{"compound": "A15 Mo₃Ge", "system": "nickel substitutional on germanium (Ni_{Ge}), substitution level 1/8", "method": "r²SCAN", "cell parameter a [Å]": 4.925, "doped-site bond distance d_avg, averaged over the 12 nearest neighbours [Å]": 2.724, "per-atom volume change ΔV/V_0 [%]": -0.581}